According to r²SCAN, the TiN metal gate on 1.9 nm HfO2 over 0.7 nm SiO2 (cap plane: 2 Ti, oxygen plane: 3 N, contact plane: 4 Al) has a gate threshold voltage of -0.102 V, a channel charge density of 12.6 10¹²/cm² and an effective WF of 4.10 eV.